Calculated properties

According to DFT-r2SCAN, Ni2LaB [P6222, hexagonal] has a La 5d partial density of states at the Fermi level per eV per La atom of 0.44, a La 4f partial density of states at the Fermi level per eV per La atom of 0.096, a Ni 3d partial density of states at the Fermi level per eV per Ni atom of 0.39 and a B 2p partial density of states at the Fermi level per eV per B atom of 0.42.
At the DFT-r2SCAN level, Rh5WTi6 [Cmmm, orthorhombic] shows a position of the reflectivity dip of 400 nm and a minimum reflectance of the dip of 49 %.
According to DFT-r2SCAN, Ga3WTi4 [I4/mmm, tetragonal] has a 3d-projected electron count per Ti site in the occupied bands of 2.9, an occupied Ti 3d band center relative to the Fermi level of -2.04 eV, a 5d-projected electron count per W site in the occupied bands of 5.1, an occupied W 5d band center relative to the Fermi level of -2.31 eV, a 4s-projected electron count per Ga site in the occupied bands of 1.1 and an occupied Ga 4s band center relative to the Fermi level of -7.43 eV.
According to r2SCAN+U, Tl2MgVF6 [Fm-3m] has a 2p-projected electron count per F site in the occupied bands of 5.7 and an occupied F 2p band center relative to the valence band maximum of -5.78 eV.
According to r2SCAN shifted to the HSE06 gap, Cs5RbF6 [C2/m] has an E_onset (direct absorption, α = 1/μm) of 7.66 eV, a calculated optical absorption onset relative to Eg of 0.37 eV, an E_onset (direct absorption, α = 10/μm) of 8.42 eV, a direct contribution to the absorption coefficient at 589 nm of 0.00 per μm and a maximum theoretical PV efficiency for a 0.5-micrometer-thick absorber (direct absorption only) of 0.0 %.
At the DFT-r2SCAN level, Bi2Sr2O2S3 [C2/m, monoclinic] shows an energy spacing of the two uppermost valence bands of 1.25 eV.
According to r2SCAN+rVV10, C10H12CuN4O6S2 [P-1, triclinic] has an average net Bader charge per Cu atom of 1.18 e, an average net Bader charge per C atom of 0.70 e, an average net Bader charge per O atom of -1.23 e, an average net Bader charge per N atom of -1.31 e, an average net Bader charge per H atom of 0.32 e and an average net Bader charge per S atom of 0.29 e.
According to DFT-r2SCAN, SnGaAuPdBa [P4/nmm, tetragonal] has a Ba 5d partial density of states at the Fermi level per eV per Ba atom of 0.29, a Pd 4d partial density of states at the Fermi level per eV per Pd atom of 0.19, an Au 5d partial density of states at the Fermi level per eV per Au atom of 0.082, a Ga 4s partial density of states at the Fermi level per eV per Ga atom of 0.047, a Ga 4p partial density of states at the Fermi level per eV per Ga atom of 0.42 and a Sn 5s partial density of states at the Fermi level per eV per Sn atom of 0.058.
According to DFT-r2SCAN, Ag2PdS [Cmcm, orthorhombic] has an abs. cross section per particle volume (small sphere in water, 400–700 nm) of 14 μm²/μm³ and an abs. cross section per particle volume (small sphere in water, 700–1350 nm) of 6.6 μm²/μm³.
At the DFT-r2SCAN level, AlPd2Mg3 [Fd-3m, cubic] shows a nearest-neighbour Pd–Al distance of 2.59 Å and a nearest-neighbour Mg–Pd distance of 2.74 Å.
At the r2SCAN+U level, CoCsF4 [P-1, triclinic] shows a nearest-neighbour Co–F distance of 1.80 Å and a nearest-neighbour Cs–F distance of 3.04 Å.
According to DFT-r2SCAN, Co3B [Pnma] has a heat of formation of -0.11 eV atom⁻¹.